CH2C(CH2)O/Ru(10-15); r2SCAN+rVV10//rev-vdW-DF2 (remark: the same calculation in rev-vdW-DF2 missed its lab check); formation energy (against CH4(g), H2O(g) and H2(g)): 1.72 eV
BH2 on B-precovered Mo(110) (23.2 B/nm²), 1.12 nm² cell; rev-vdW-DF2 (remark: this method missed its lab check on clean surfaces; an adsorbed state may be short-lived); formation energy (against BH3(g) and H2(g)): -1.68 eV; change in adsorption energy from the clean surface (positive if weaker): 0.79 eV
interstitial O in amorphous InGaZnO4 of low density (5.24 g/cm³), at a site where it rests at charge 0 as a peroxide ion, with O bonded to Ga at 1.93 Å, In at 2.28 Å, and O bonded to Zn at 1.96 Å, In at 2.22 Å, Fermi level at the conduction band minimum, against ½O2; HSE06 (remark: a learned potential made the glass; not checked against measurements, and a related check on crystals missed; one site in one model); formation energy (charge 0): 1.10 eV; formation energy (charge -2): -0.64 eV